Crystal, Symmetry, Case, Method, Remark, Surface energy [J/m²], experimental value
CdHgS2, R3m, "(11-20) surface, 8.3 Å film", DFT (PBE), doubtful: it includes the strain energy of another functional's geometry, 0.25, -
Nb2S5, C2, "(100) surface, 19.5 Å film", PET-OMat-S (machine-learned potential), -, 0.11, -
(110)-oriented fcc Pt surface, -, 7.0 Å thick film, MEAM (force field), -, 2.11, Pt (Fm-3m): mean surface energy = 2.28 J/m² (solid at melting point)
NbS2, I41/amd, "(001) surface, 4.8 Å film", PET-MAD-S 1.6 (machine-learned potential), -, 0.68, -
(0001)-oriented Au2Cu surface, P-3m1, 13.4 Å thick film, r2SCAN meta-GGA, doubtful: it includes the strain energy of another functional's geometry, 0.76, -
(001)-oriented ZnSiO3 surface, C2/m, 11.0 Å thick film, MACE-MPA-0 (machine-learned potential), -, 0.67, -
(100)-oriented Cd3Se2S surface, Imm2, 4.3 Å thick film, DFT (PBE), -, 0.23, -
(0001)-oriented hexagonal La2O3 surface, -, 6.2 Å thick film, SevenNet-l3i5+D3(BJ) (machine-learned potential), -, 0.92, -
(10-10)-oriented LiTlGe surface, P63mc, 3.9 Å thick film, DFT (PBEsol), -, 0.77, -
(0001)-oriented Cu2Al3 surface, P-3m1, 15.0 Å thick film, PW91, doubtful: it includes the strain energy of another functional's geometry, 1.10, -
CdInAlO4, R3m, "(11-20) surface, 5.0 Å film", SevenNet-0+D3(BJ) (machine-learned potential), -, 1.13, -
Hg4ZnTe5, I-4m2, "(100) surface, 9.3 Å film", MACE-MPA-0+D3(BJ) (machine-learned potential), -, 0.28, -